DFT results

- amorphous InGaZnO4 of low density (5.24 g/cm³), Ga atom (bonded to 4 O; 2.79 Å from the defect) at an O vacancy holding one H (charge -1; as H on metal; the missing O was bonded to 2 In and 2 Zn; nearest metals In at 1.7 Å, Zn at 1.8 Å, In at 2.1 Å, Zn at 2.3 Å and Ga at 3.4 Å): r²SCAN (remark: not checked against measurements; a learned potential made the glass; it may ionize in a larger cell; metals trap two of the electrons, and in HSE06 such forms are almost never as stable as charge +1; without the cell's charged background, about 0.2 eV higher per unit of positive charge; with the core hole its sign may differ) initial-state Ga 1s core-level binding energy shift relative to the Ga average in the defect-free film -0.09 eV, change in the atom's initial-state Ga 1s binding energy on introducing the defect -0.15 eV
- polar orthorhombic (Pca2_1) Hf0.5Zr0.5O2, Y on 6.25% of cation sites, compensating O vacancies on 1.56% of O sites, uncompensated O vacancies on 3.12% of O sites, stress-free, one quasi-random Hf15Zr15Y2O61 cell: HSE06 on r²SCAN+rVV10 geometries (remark: not checked against measurements) calculated band gap (counting any defect levels) 1.90 eV
- Mg_Al in IrAl(110) (Al/Ir-terminated, site depth 4.4 Å): BEEF-vdW on rescaled rev-vdW-DF2 geometries (remark: the same calculation in rev-vdW-DF2 missed its lab check on pure metals) formation energy of substitutional Mg on the Al site (referenced to the elemental solids) 0.77 eV
- Zr (P63/mmc, No. 194), Ta substitutional: optB86b-vdW on r²SCAN geometries (remark: not checked against measurements) dissolution energy of Ta, referenced to bulk Ta 0.64 eV
- atomic H adsorbed on Al-terminated θ-CuAl2(001) precovered with 2.2 acac per nm², 1.83 nm² cell, acac: acetylacetonate: rev-vdW-DF2 (remark: the layer has a lower arrangement that the search missed) nearest surface Al distance from adsorbate H 1.68 angstrom
- Σ83 (735)[11-2] symmetric tilt grain boundary in fluorite NiSi2: r²SCAN distance from the center of the largest interstitial hole to the nearest nucleus 2.44 angstrom
- SiO2(101) (α-cristobalite, 4.9 single silanols/nm²), band of the O-H stretch of OH bonded to Si (2 modes per cell) at the reacting site before the step O-H* + HfCp(NMe2)3 → O-Hf(C5H5)(NMe2)2* + HNMe2, 1.6 nm² cell: GGA-PBEsol (remark: not checked against measurements) surface-normal component of the infrared intensity per cell 2.6 km/mol
- aq. reaction producing H2O + Ge(OH)3(GeH3) from H2O2 + GeH(OH)2(GeH3), undissociated molecules at 1 mol/L in pure water, no explicit solvent: ωB97M-V/SMD//B3LYP-D4 (remark: checked against only a few measurements) Gibbs free energy of reaction at 25 °C -383.8 kJ/mol, Eel(products) − Eel(reactants) -399.2 kJ/mol
- hydroxylated m-HfO2(-111) slab with 2.3 singly coordinated and 2.3 bridge-bonded OH groups per nm² of surface, O atom (bonded to C and Si, and to Hf of the surface) of intact adsorbed SiMe3(OMe), coverage 0.76 per nm²: HSE06 ΔSCF on r²SCAN+rVV10 geometries (remark: its lab check passed, but had no case like this; at best metastable, as a reacted form is lower) O 1s XPS binding energy referred to the vacuum level of the surface before adsorption and calibrated to a single measured peak 538.11 eV, ΔEB(O 1s) relative to the substrate line 2.92 eV
- aq. reaction producing SiH3(OH) + SiH4 from H2O + Si2H6, undissociated molecules at 1 mol/L in pure water, no explicit solvent: PBE0-D3(BJ)/SMD//B3LYP-D4 (remark: checked against only a few measurements) Gibbs free energy of reaction at 25 °C -62.8 kJ/mol
- non-crystalline Al2O3 with 7.2 surface OH groups per square nanometer, reaction O-H* + MoF6 → O-MoF5* + HF at a full inhibitor layer of (dimethylamino)trimethylsilane (bound by SiMe3(NMe2) + H* → SiC3H9* + C2H7N; 2.7 per nm²), less one molecule per cell,, 1.11 nm² cell, gas at 10 Pa: transition-state theory on optB88-vdW//r²SCAN+rVV10 (remark: not checked against measurements; one patch of a glass that a learned potential made; the slab has a lower form; with estimated vibrations) lg(r_net / s⁻¹) per site, competing pathways excluded, T = 250 °C 2.2, lg(r_net / s⁻¹) per site, competing pathways excluded, T = 400 °C 1.5, lg(r_net / s⁻¹) per site, competing pathways excluded, T = 550 °C 1.1
- SiF3 adsorbed on the Si-terminated (10-11) surface of hexagonal MoSi2: RPBE//rev-vdW-DF2 (remark: the same calculation in rev-vdW-DF2 missed its lab check) formation energy w.r.t. HF(g) + SiH4(g) + H2(g) -3.47 eV
- NiAl (Pm-3m, No. 221), step running along the [1-11] direction on the (110) facet, unreconstructed, one layer high, from the vicinal (6 5 -1) surface with terraces 12.9 Å wide, mean over the Al atoms with 10 neighbours within 2.98 Å: GGA-PBEsol displacement Δz from the ideal bulk site along the outward normal of the vicinal surface 0.09 angstrom, average relative bond-length change Δd/d_bulk 0.8 %
- aqueous cleavage of the Si-O bond of Si(OCH3)2(CH=CH2)-OCH3 by acid hydrolysis with H3O⁺, 3 further explicit waters, etchant at 1 mol/L, associative path: ωB97M-V/SMD//B3LYP-D4 (remark: this method missed its lab check; probably too high, as the hydronium must stay beside the bond) electronic energy change on forming the reactant complex from the isolated reactants -49.0 kJ/mol, E_elec rel. to isolated reactants (TS1, Si-O formation/H transfer) 8.6 kJ/mol, ΔE_elec of the intermediate (adduct) vs. separated reactants -6.2 kJ/mol, E_elec(TS2, Si–O breaking and H transfer) − E_elec(separated reactants) -1.9 kJ/mol, electronic energy of the product complex relative to the isolated reactants -49.6 kJ/mol
- (100) surface of Si0.5Ge0.5 whose dimers each carry OH on silicon and H on germanium, on alternate sides of the row, etch step (*Ge)(*GeH)(*Si)Si(OH) + H2O(g) → (*Ge)(*Si)Si(OH)2 + *GeH2 (H2O breaking the Si-Ge dimer bond), at the Si that starts bonded to O at 1.66, Si at 2.36, Ge at 2.40 and Ge at 2.46 Å, whose 2.46 Å bond breaks, 1.22 nm² cell: r²SCAN+rVV10 (remark: not checked against measurements; one random arrangement of the alloy) adsorption energy E_ads before reaction (negative = exothermic) -0.67 eV, ΔE (separated reactants → product) -1.05 eV, ΔE_rxn (separated reactants → product, best site found) -1.10 eV
- reaction BC* → B* + C* on Si-terminated IrSi(011) (axes b < a < c): harmonic transition-state theory on rev-vdW-DF2 (remark: this method missed its lab check on barriers) log10 kb (s⁻¹ per site, unit coverages) at 300 °C 8.0